Computed values

Within r²SCAN with semicore states, an O atom (bonded to 2 In and 1 Zn at 2.02 to 2.29 Å) in amorphous indium-zinc oxide (2:1 In:Zn) (pristine structure from quench run 8) (remark: such values missed their lab check; a learned potential made the glass) is found to have a ¹⁷O quadrupole coupling C_Q (eQV_zz/h) of 4.63 MHz.

An O atom (bonded to 4 In; 3.01 Å from the defect) at an O vacancy holding two H (charge 0; as two H on metals; the missing O was bonded to 2 In and 2 Zn; nearest metals Zn at 1.9 Å, In at 2.4 Å, Zn at 2.6 Å, In at 2.8 Å and Zn at 3.0 Å) in amorphous indium-zinc oxide (1:2 In:Zn) was studied in DFT-r2SCAN (remark: such values missed their lab check; a learned potential made the glass; the sign means little, as η is near 1), where its ¹⁷O quadrupole coupling C_Q (eQV_zz/h) equals 2.06 MHz and its EFG asymmetry parameter η equals 0.98.

An O atom (of a hydroxyl; neighbours In at 2.21 Å (which has 6 O), In at 2.22 Å (6 O), Ga at 2.23 Å (5 O); H at 0.965 Å; 0.96 Å from the defect) at interstitial H (charge +1; as a hydroxyl; nearest metals Ga at 2.6 Å, In at 2.7 Å, In at 2.7 Å, Ga at 3.0 Å and Zn at 3.4 Å) in am-InGaZnO4 was studied in DFT-r2SCAN (remark: such values missed their lab check; a learned potential made the glass; includes a lasting rearrangement of the glass), where its ¹⁷O quadrupole coupling C_Q (eQV_zz/h) equals -6.68 MHz and its EFG asymmetry parameter η equals 0.33.

An O atom (bonded to 4 In; 3.99 Å from the defect) at interstitial H (charge +1; as a hydroxyl; nearest metals Zn at 2.4 Å, In at 2.6 Å, Zn at 2.7 Å, In at 2.7 Å and In at 2.8 Å) in amorphous In-Zn oxide (In:Zn = 5:1) was studied in LAK on r²SCAN geometries (remark: such values missed their lab check; a learned potential made the glass; the sign means little, as η is near 1), where its ¹⁷O quadrupole coupling C_Q (eQV_zz/h) equals 1.62 MHz.

Within DFT-r2SCAN, an O atom (bonded to 2 In and 1 Zn; to 3 In and 1 Zn without the defect; 2.20 Å from the defect) at interstitial H (charge -1; as H on metal; nearest metals In at 1.8 Å, In at 1.9 Å, In at 2.8 Å, Ga at 3.1 Å and In at 3.5 Å) in amorphous indium gallium zinc oxide with an atomic ratio of In:Ga:Zn = 5:1:6 (remark: such values missed their lab check; a learned potential made the glass; usually not the lowest form at this charge; includes a lasting rearrangement of the glass) is found to have a ¹⁷O quadrupole coupling C_Q (eQV_zz/h) of 3.95 MHz and an EFG asymmetry parameter η of 0.24.

An O atom (bonded to 2 Ga and 1 Zn; 3.31 Å from the defect) at an O vacancy (charge 0; the missing O was bonded to 3 Ga; nearest metals Ga at 1.5 Å, Ga at 1.5 Å, Ga at 2.4 Å, Ga at 2.9 Å and Ga at 3.3 Å) in amorphous gallium-zinc oxide (5:1 Ga:Zn) was studied in LAK on r²SCAN geometries (remark: such values missed their lab check; a learned potential made the glass), where its ¹⁷O quadrupole coupling C_Q (eQV_zz/h) equals 4.49 MHz.

An O atom (bonded to 1 In and 2 Ga; 1.65 Å from the defect) at interstitial H (charge +1; as a hydroxyl; nearest metals Ga at 2.3 Å, Ga at 2.5 Å, Ga at 2.6 Å, In at 2.8 Å and In at 2.9 Å) in amorphous indium-gallium oxide (1:2 In:Ga) was studied in LAK on r²SCAN geometries (remark: such values missed their lab check; a learned potential made the glass; the sign means little, as η is near 1), where its ¹⁷O quadrupole coupling C_Q (eQV_zz/h) equals 3.21 MHz.

An O atom (bonded to 4 Zn; 3.43 Å from the defect) at interstitial H (charge +1; as a hydroxyl; nearest metals Ga at 2.4 Å, Zn at 2.4 Å, Zn at 2.5 Å, Zn at 2.9 Å and Zn at 3.0 Å) in amorphous gallium-zinc oxide (1:2 Ga:Zn) was studied in LAK on r²SCAN geometries (remark: such values missed their lab check; a learned potential made the glass; includes a lasting rearrangement of the glass; the sign means little, as η is near 1), where its ¹⁷O quadrupole coupling C_Q (eQV_zz/h) equals 1.43 MHz.

Within HSE06 on r²SCAN geometries, an O atom (bonded to 2 Ga and 1 Zn; 2.54 Å from the defect) at interstitial H (charge -1; as H on metal; nearest metals Ga at 1.7 Å, In at 1.9 Å, Zn at 2.8 Å, Zn at 2.9 Å and Zn at 3.2 Å) in amorphous indium gallium zinc oxide with an atomic ratio of In:Ga:Zn = 1:1:2 (remark: such values missed their lab check; a learned potential made the glass; usually not the lowest form at this charge) is found to have a ¹⁷O quadrupole coupling C_Q (eQV_zz/h) of 5.40 MHz.

Within LAK on r²SCAN geometries, an O atom (bonded to 2 In and 1 Ga; 2.61 Å from the defect) at interstitial H (charge -1; as H on metal; nearest metals In at 1.8 Å, In at 2.1 Å, In at 2.8 Å, Ga at 3.1 Å and In at 3.2 Å) in amorphous indium gallium zinc oxide with an atomic ratio of In:Ga:Zn = 2:1:1 (remark: such values missed their lab check; a learned potential made the glass; usually not the lowest form at this charge) is found to have a ¹⁷O quadrupole coupling C_Q (eQV_zz/h) of 4.65 MHz.

Within DFT-r2SCAN, an O atom (of a hydroxyl; neighbours Zn at 1.94 Å (which has 4 O), Zn at 1.97 Å (4 O), Zn at 2.40 Å (4 O); H at 1.014 Å; 1.01 Å from the defect) at interstitial H (charge +1; as a hydroxyl; nearest metals Zn at 2.3 Å, Zn at 2.4 Å, Zn at 2.5 Å, Zn at 2.6 Å and Zn at 3.1 Å) in amorphous indium-zinc oxide (1:5 In:Zn) (remark: such values missed their lab check; a learned potential made the glass; the sign means little, as η is near 1) is found to have a ¹⁷O quadrupole coupling C_Q (eQV_zz/h) of 3.65 MHz and an EFG asymmetry parameter η of 0.85.

Within LAK on r²SCAN geometries, an O atom (bonded to 1 In and 2 Ga at 1.90 to 2.18 Å) in amorphous indium gallium zinc oxide with an atomic ratio of In:Ga:Zn = 1:4:1 (pristine structure from quench run 5) (remark: such values missed their lab check; a learned potential made the glass) is found to have a ¹⁷O quadrupole coupling C_Q (eQV_zz/h) of 4.16 MHz.

Within LAK on r²SCAN geometries, an O atom (bonded to 1 In and 2 Zn at 1.88 to 2.14 Å) in amorphous indium gallium zinc oxide with an atomic ratio of In:Ga:Zn = 2:1:3 (pristine structure from quench run 3) (remark: such values missed their lab check; a learned potential made the glass) is found to have a ¹⁷O quadrupole coupling C_Q (eQV_zz/h) of 4.19 MHz.

Within HSE06 on r²SCAN geometries, an O atom (bonded to 1 Ga and 2 Zn; 3.42 Å from the defect) at an O vacancy holding two H (charge +2; as one H on metal and a hydroxyl; the missing O was bonded to 2 Ga and 1 Zn; nearest metals Zn at 1.7 Å, Ga at 1.8 Å, Ga at 3.0 Å, Ga at 3.1 Å and Ga at 3.6 Å) in amorphous gallium-zinc oxide (1:1 Ga:Zn) (remark: such values missed their lab check; a learned potential made the glass; includes a lasting rearrangement of the glass) is found to have a ¹⁷O quadrupole coupling C_Q (eQV_zz/h) of 4.50 MHz.

Within DFT-r2SCAN, an O atom (bonded to 3 In and 1 Zn; 3.84 Å from the defect) at an O vacancy holding one H (charge +1; as H on metal; the missing O was bonded to 1 Ga and 3 Zn; nearest metals Zn at 1.7 Å, Zn at 2.1 Å, Ga at 2.7 Å, Zn at 2.7 Å and Ga at 3.5 Å) in amorphous In-Ga-Zn oxide (In:Ga:Zn = 1:3:6) (remark: such values missed their lab check; a learned potential made the glass) is found to have a ¹⁷O quadrupole coupling C_Q (eQV_zz/h) of 4.59 MHz and an EFG asymmetry parameter η of 0.46.

An O atom (bonded to 2 Ga and 2 Zn; 3.63 Å from the defect) at interstitial H (charge +1; as a hydroxyl; nearest metals Ga at 2.5 Å, Ga at 2.5 Å, Ga at 3.3 Å, Zn at 3.4 Å and Ga at 3.5 Å) in amorphous indium gallium zinc oxide with an atomic ratio of In:Ga:Zn = 1:3:2 was studied in HSE06 on r²SCAN geometries (remark: such values missed their lab check; a learned potential made the glass), where its ¹⁷O quadrupole coupling C_Q (eQV_zz/h) equals 3.06 MHz.